formula	symmetry	system	functional	result
ordered GaSb0.5As0.5	#115	neutral antisite Sb on the As sublattice (site 1 of 2), supercell of 24 atoms	DFT (LDA)	average outward breathing displacement of the defect's nearest neighbours 0.122 angstrom; max. displacement of host atoms 0.137 angstrom
MgPb4Se3Te2	#8	-	DFT (PBE)	atomic volume 30.6 Å3/atom